We ran r2SCAN with the gap of HSE06, with independent particles on Lu₃TaO₇ in No. 20 (gap: HSE06, wavelength: 1460, pitch: 656, height: 1168) and found that its film's refractive index n at 1460 nm is 2.02 and its film's extinction coefficient k at 1460 nm is 0.00.